K2SrCdNiS4 [Cm] by PBEsol -> mean distance from Cd to its 4 nearest neighbours 2.501 Å, mean distance from Ni to its 4 nearest neighbours 2.332 Å